Computed values

compound, space group, case, theory, remark, result
elpasolite Cs2NaInF6, -, conduction electrons, HSE06 + SOC, -, thermoelectric power at 300 K and a carrier density of 1e+18 cm⁻³ -414 μV K⁻¹; thermoelectric power at 300 K and a carrier density of 1e+19 cm⁻³ -223 μV K⁻¹; thermoelectric power at 300 K and a carrier density of 1e+20 cm⁻³ -74 μV K⁻¹
MnAl2AsO8, Cmmm, temp. 300 K, r2SCAN+U, -, force from third-order IFCs as % of that from second-order IFCs at classical thermal displacements 14; four-phonon share of heat-carrying phonon scattering in per cent 3; percent of lattice heat conduction due to interband phonon tunneling 1
FeCu2Al7, P4/mnc, -, PBEsol, -, "temperature coefficient of resistivity at 300 K 0.39 % per K; electrical resistivity at 77 K 4.1 μΩ-cm; ρ_wire (8 nm, 300 K, best of three axes) 61 μΩ-cm; current-weighted average electron MFP ⟨ℓ⟩ at 300 K 8.2 nm; Drude scattering time τ at 300 K 14 fs; Wiedemann–Franz estimate of κ_e at T = 300 K 21 W/mK"
Pb2(CO3)Cl2, P4/mbm, -, r2SCAN, without LO-TO splitting, ω_max(Γ) 1507 cm^-1
AgSbP2S6, P-1, -, r2SCAN+rVV10, -, root-mean-square displacement of Ag along one axis at 298 K 0.232 Å; root-mean-square displacement of Sb along one axis at 298 K 0.129 Å; root-mean-square displacement of P along one axis at 298 K 0.106 Å; root-mean-square displacement of S along one axis at 298 K 0.125 Å
lanthanum molybdenum nitride LaMoN3, R3c, hole carriers, r2SCAN + SOC, "The undoped crystal's own electrons and holes change the coefficient by 10 μV/K or more up to 10¹⁸ per cm³ at 900 K, and the second set's often at heavier doping and lower temperature too. Those values hang on the gap, and on giving electrons and holes the same relaxation time. r2SCAN usually makes a gap too narrow. HSE06 gives these bands a gap of 1.91 eV", (S²σ/τ)_max at T = 300 K 16 ×10¹⁰ W/(m K² s); (S²σ/τ)_max at T = 600 K 46 ×10¹⁰ W/(m K² s); (S²σ/τ)_max at T = 900 K 66 ×10¹⁰ W/(m K² s)
ZnSnTeO6, P321, -, r2SCAN, -, dimensionless Fröhlich coupling strength for electrons 1.32; electron polaron binding energy 83 meV; electron polaron effective mass 0.34 m₀; averaged LO-phonon energy E_LO 62 meV
calcium aluminum carbide CaAl2C2, P-3m1, -, r2SCAN, -, frequency of the most intense Raman mode 402 cm^-1; % of total integrated Raman intensity in the dominant peak 57; scattering efficiency of the strongest Raman-active phonon 1400 ×10⁻⁹ per cm per sr; Raman scattering efficiency integrated over the whole spectrum 2400 ×10⁻⁹ per cm per sr; mean ε_∞ 7.99
BaSrZn2O2Se2, P3m1, -, r2SCAN, -, specific isochoric heat capacity c_v at T = 298 K 0.333 J g⁻¹ K⁻¹
KBiP2S6, P21, holes, HSE06 + SOC, -, thermoelectric power at 600 K and a carrier density of 1e+18 cm⁻³ 709 μV K⁻¹; thermoelectric power at 600 K and a carrier density of 1e+19 cm⁻³ 511 μV K⁻¹; thermoelectric power at 600 K and a carrier density of 1e+20 cm⁻³ 315 μV K⁻¹; thermoelectric power at 600 K and a carrier density of 1e+21 cm⁻³ 130 μV K⁻¹
Cr3Se3S, Cm, -, r2SCAN, -, root-mean-square displacement of Cr along one axis at 0 K 0.044 Å; root-mean-square displacement of Se along one axis at 0 K 0.041 Å; root-mean-square displacement of S along one axis at 0 K 0.049 Å
strontium zirconium oxide Sr6ZrO8, Fm-3m, temp. 300 K, r2SCAN, -, phonon thermal conductivity 4.8 W/mK; monoisotopic lattice thermal conductivity 4.8 W/mK; lattice thermal conductivity including grain-boundary scattering (100 nm grains) 3.0 W/mK; phonon thermal diffusivity D_ph 2.3 mm²/s; isochoric heat capacity per unit volume 2.06 MJ/(m³ K); heat-capacity-weighted mean anharmonic linewidth relative to frequency (%) 2.9
strontium yttrium scandium telluride SrYScTe4, P2/m, -, r2SCAN + SOC, "The undoped crystal's own electrons and holes change the coefficient by 10 μV/K or more up to 10¹⁸ per cm³ at 600 K and up to 10¹⁹ at 900 K, and the second set's often at heavier doping and lower temperature too. Those values hang on the gap, and on giving electrons and holes the same relaxation time. r2SCAN usually makes a gap too narrow. HSE06 gives these bands a gap of 0.73 eV", intrinsic thermopower at 300 K with a scattering rate proportional to the density of states 478 μV K⁻¹; intrinsic thermopower at 600 K with a scattering rate proportional to the density of states 248 μV K⁻¹; intrinsic thermopower at 900 K with a scattering rate proportional to the density of states 163 μV K⁻¹
BaZnOSe, P3m1, temp. 300 K, r2SCAN, -, a-axis lattice thermal conductivity 3.5 W/mK; b-axis lattice thermal conductivity 3.5 W/mK; lattice thermal conductivity along the c axis 2.8 W/mK
ordered Sn0.5Ge0.5O2, I4_1md, -, r2SCAN, signs depend on the cell's orientation, lattice-mediated part of the Pockels coefficient r33 0.16 pm/V; lattice-mediated part of the Pockels coefficient r13 0.20 pm/V; lattice-mediated part of the Pockels coefficient r51 0.04 pm/V
dysprosium copper germanide DyCuGe, P6_3mc, -, r2SCAN + SOC, "The undoped crystal's own electrons and holes change the coefficient by 10 μV/K or more up to 10²¹ per cm³ at 300 K, up to 10²¹ at 600 K and up to 10²¹ at 900 K, and the second set's often at heavier doping and lower temperature too. Those values, of which some even have their sign reversed, hang on the overlap, and on giving electrons and holes the same relaxation time. r2SCAN can close a real gap. In the DFT code and without spin-orbit coupling, HSE06 gives these bands no gap", intrinsic thermopower at 300 K with a scattering rate proportional to the density of states 3 μV K⁻¹; intrinsic thermopower at 600 K with a scattering rate proportional to the density of states 18 μV K⁻¹; intrinsic thermopower at 900 K with a scattering rate proportional to the density of states 33 μV K⁻¹